At the r2SCAN meta-GGA level, the (001) surface of keutschite (Cu<sub>2</sub>AgAsS<sub>4</sub>) shows a surface formation energy of 0.37 J/m².
According to r2SCAN meta-GGA, tetragonal IrB(105) (space group I4<sub>1</sub>md) has a surface formation energy of 1.92 J/m².
According to r2SCAN meta-GGA, tetragonal ZnAg<sub>2</sub>I<sub>4</sub>(103) (space group I-4) has a surface formation energy of 0.16 J/m².
According to r2SCAN+rVV10, triclinic Nb<sub>4</sub>AgNaBr<sub>4</sub>F<sub>24</sub>(001) (space group P-1) has a surface formation energy of 0.13 J/m².
At the r2SCAN meta-GGA level, chalcopyrite BeSiP<sub>2</sub>(101) shows a surface formation energy of 1.29 J/m².
At the r2SCAN meta-GGA level, monoclinic Nb<sub>2</sub>SnSbO<sub>7</sub>F(010) (space group P2<sub>1</sub>) shows a surface formation energy of 0.53 J/m².
At the r2SCAN meta-GGA level, the (112) surface of Mn3Co (space group P4/mmm) shows a surface formation energy of 2.07 J/m².
According to r2SCAN meta-GGA, tetragonal Al<sub>2</sub>Mn<sub>5</sub>W(112) (space group P4/mmm) has a surface formation energy of 1.83 J/m².
At the DFT (PBEsol) level, cubic FeMo<sub>3</sub>(211) (space group Pm-3n) shows a surface formation energy of 3.22 J/m².
At the r2SCAN meta-GGA level, trigonal Ru<sub>2</sub>BaO<sub>6</sub>(2-1-12) (space group P-31m) shows a surface formation energy of 0.80 J/m².
According to r2SCAN+D4, the (100) surface of Li2AuBi (space group Pnma) has a surface formation energy of 0.51 J/m².
At the r2SCAN+rVV10 level, monoclinic Tc<sub>2</sub>SBr<sub>2</sub>Cl<sub>4</sub>(001) (space group C2/m) shows a surface formation energy of 0.14 J/m².
At the r2SCAN meta-GGA level, monoclinic InHg<sub>6</sub>AgSi<sub>4</sub>O<sub>4</sub>F<sub>24</sub>(100) (space group C2) shows a surface formation energy of 0.29 J/m².
At the r2SCAN meta-GGA level, the (101) surface of Ti2Mn2FeAl (space group Cmcm) shows a surface formation energy of 1.97 J/m².
At the r2SCAN meta-GGA level, hexagonal Co<sub>3</sub>W(10-11) (space group P-6m2) shows a surface formation energy of 2.24 J/m².
At the r2SCAN meta-GGA level, tetragonal AgCuPd<sub>4</sub>Ni<sub>2</sub>(001) (space group P4/mmm) shows a surface formation energy of 1.32 J/m².
At the r2SCAN meta-GGA level, the (10-10) surface of FeCoAl3 (space group P3m1) shows a surface formation energy of 1.70 J/m².
According to r2SCAN meta-GGA, the (121) surface of Nb5MoBiSb (space group Pmm2) has a surface formation energy of 1.98 J/m².
At the r2SCAN meta-GGA level, the (109) surface of Mn2Ni4Al3 (space group I4/mmm) (remark: perhaps lowered by a distortion) shows a surface formation energy of 1.67 J/m².
According to r2SCAN meta-GGA, the (111) surface of V2Mn3C3 (space group C2/m) has a surface formation energy of 1.67 J/m².
At the r2SCAN meta-GGA level, hexagonal Tc<sub>3</sub>CN(0001) (space group P6<sub>3</sub>mc) shows a surface formation energy of 1.46 J/m².
According to DFT (PBEsol), orthorhombic Pb<sub>10</sub>Pd<sub>10</sub>CoZr<sub>10</sub>Li(110) (space group C222) has a surface formation energy of 1.51 J/m².
At the r2SCAN+rVV10 level, tetragonal MoFrO<sub>3</sub>F(001) (space group P4bm) (remark: may be polar) shows a surface formation energy of 1.26 J/m².
At the DFT (PBEsol) level, orthorhombic CrNa<sub>2</sub>N<sub>2</sub>(100) (space group Ibam) shows a surface formation energy of 0.56 J/m².